Simulation summary

Task: estimate the G₀W₀@r²SCAN result for calomel (dimercury dichloride) (using the r2SCAN-rVV10 relaxed structure).
Answer: calculated smallest direct band-gap energy E_g,dir 4.58 eV

Q: What does r²SCAN+D4 give for argyrodite-type Ag7AsS6?
A: The calculated smallest direct band-gap energy E_g,dir is 0.82 eV.